Computed values

1. protonolysis reaction RhCl(CO)2(g) + CH3SH(g) → Rh(CH3S)(CO)2(g) + HCl(g): ωB97X-D3(BJ) Rh–S internuclear separation for the new bond in the first-listed product 2.26 Å, first-product Mayer bond order for the newly created Rh–S bond 0.79, partial atomic charge (Hirshfeld) on Rh in product 1 0.16 e, H-Cl distance (new bond, second product) 1.28 Å, second-product Mayer bond order for the newly created H–Cl bond 0.99